According to r2SCAN+rVV10, PbSnTe2 [R3m] has an elastic stiffness constant C11 of 55.6 GPa, an elastic stiffness constant C12 of 23.2 GPa, an elastic stiffness constant C13 of 17.7 GPa, an elastic stiffness constant C33 of 38.9 GPa, an elastic stiffness constant C44 of 14.9 GPa and an elastic stiffness constant C14 of -5.6 GPa.